Simulation summary

Crystal	Symmetry	Method	Result
Mg3V2Al18	Fd-3m, cubic	DFT-r2SCAN	mean force-constant self-term for Mg 50 N/m; mean force-constant self-term for V 240 N/m; mean force-constant self-term for Al 109 N/m
C4H3KN2O4	C2/c, monoclinic	r²SCAN+rVV10	mean force-constant self-term for K 40 N/m; mean force-constant self-term for C 795 N/m; mean force-constant self-term for O 412 N/m; mean force-constant self-term for N 687 N/m; mean force-constant self-term for H 223 N/m
AuAlSe2	Ibam, orthorhombic	r²SCAN+rVV10	mean force-constant self-term for Au 101 N/m; mean force-constant self-term for Al 168 N/m; mean force-constant self-term for Se 151 N/m
Ba5Os3O15Cl	P63cm	DFT-r2SCAN	mean force-constant self-term for Ba 89 N/m; mean force-constant self-term for Os 1033 N/m; mean force-constant self-term for Cl 25 N/m; mean force-constant self-term for O 235 N/m